{"compound": "SnSSe", "space_group": "P2/m", "system": "sheet, 1 layer", "method": "PBE0", "conduction band minimum below the vacuum level [eV]": 4.81}
{"compound": "rock salt lithium chloride", "space_group": "Fm-3m", "system": "(110) face, 3.6 Å thin film", "method": "HSE06@PBE", "conduction band minimum below the vacuum level [eV]": 1.56}